Simulation summary

compound, space group, case, method, result, experimental value
orthorhombic AuK2Br2Cl2, #65, "-1.5% biaxial strain in the (001) plane, other dimensions held", r²SCAN, wavenumber of the lowest-lying optical phonon at the Brillouin zone centre (negative if imaginary) 50.26 cm^-1, -
rhombohedral ordered BaGa0.5Al0.5, #160, -, HSE06+D3(BJ), wavenumber of the lowest-lying optical phonon at the Brillouin zone centre (negative if imaginary) 55.75 cm^-1, -
thortveitite-type scandium disilicate, -, +1.5% biaxial strain in the (100) plane, GGA-PBEsol, wavenumber of the lowest-lying optical phonon at the Brillouin zone centre (negative if imaginary) 138.2 cm^-1; average high-frequency dielectric constant 3.594; polarization-averaged long-wavelength refractive index 1.896, "unstrained Sc2Si2O7 (thortveitite, C2/m): refractive index = 1.809 (single crystal, at 589 nm, greatest principal value)"
orthorhombic IrPtMo5Nb, #25, -, GGA-PBEsol, wavenumber of the lowest-lying optical phonon at the Brillouin zone centre (negative if imaginary) 74.94 cm^-1, -